{"formula": "rutile GeO2", "sg": "P42/mnm", "case": "Ga on Ge's site next to Si on Ge's site, charge +1, spin 1, about Cs symmetry, nucleus: Ge with 6 O at 1.82 to 1.98 Å, 1.98 Å from the atom with the most spin", "xc": "r²SCAN on HSE06 geometries", "quadrupole coupling eQVzz/h of ⁷³Ge [MHz]": 17.5, "net spin on the atom (in its Voronoi cell) [electrons]": -0.009}